First-principles data

r2SCAN+rVV10 run on In2TeS [P-6m2] finished: bulk modulus = 27 GPa
r2SCAN meta-GGA run on LiScO2 [R-3m] finished: bulk modulus = 117 GPa
r2SCAN+U run on Rb2NaCeF6 [Fm-3m] finished: bulk modulus = 38 GPa
r2SCAN meta-GGA run on PtAg5 [P-3m1] finished: bulk modulus = 126 GPa
r2SCAN meta-GGA run on Gd2HfS5 [Pnma] finished: bulk modulus = 89 GPa
r2SCAN+rVV10 run on Ga4AsSe3 [I4/mmm] finished: bulk modulus = 75 GPa
r2SCAN+rVV10 run on Pb7SnTe8 [Fm-3m] finished: bulk modulus = 45 GPa
r2SCAN+rVV10 run on SrPtIn2 [Cmcm] finished: bulk modulus = 64 GPa
r2SCAN+U run on CuMg2V2O8 [P21/c] finished: bulk modulus = 113 GPa
r2SCAN meta-GGA run on NaNbN2 [R-3m] finished: bulk modulus = 143 GPa
r2SCAN meta-GGA run on KSbS2 [C2/c] finished: bulk modulus = 19 GPa
r2SCAN meta-GGA run on olivine-type NaTbGeO4 finished: bulk modulus = 96 GPa